Computed values

1. diffusion of phosphorus atoms along the Σ9 coincidence-site-lattice symmetric tilt boundary (221)[11̄0] in fcc rhodium: r2SCAN (remark: this method missed its lab check) segregation energy from the Rh lattice interior, most stable bulk site as reference (negative = stable segregation) -1.75 eV